| Compound | Space group | Theory | Optical transmission window width above the lowest-energy plasmon [eV] | Hyperbolic window width ΔE [eV] | Chroma C* | L* value | CIE a* | b* component in CIE L*a*b* color space |
|---|---|---|---|---|---|---|---|---|
| NaSc2S3 | #194 | DFT-r2SCAN | 0.99 | 0.77 | 23 | 39 | 5 | -23 |
| Ba4SI3 | R-3m | r2SCAN+rVV10 | 2.34 | 0.00 | 65 | 59 | 16 | 63 |
| La2BiO2 | #139 | DFT-r2SCAN | 0.62 | 1.66 | 29 | 45.1 | 27 | -11 |
| ordered Zr0.5Ti0.5N | #123 | DFT-r2SCAN | 0.00 | 0.00 | 48 | 89 | -5 | 48 |